Calculated properties

Within GGA-PBEsol, Ir4ZnAl3 (space group Im-3m) is found to have a net magnetic moment μ of 0.00 μ_B/atom.
Within r²SCAN, W2AuBe2 (space group No. 127) is found to have a formation enthalpy of 0.12 eV atom⁻¹.
Within HSE, RbKGe2I6 (space group No. 4) is found to have a computed smallest valence-to-conduction band separation at the same k-point of 3.20 eV.
Within r²SCAN, GeF3 (space group P21/c) is found to have a computed smallest valence-to-conduction band separation at the same k-point of 4.73 eV.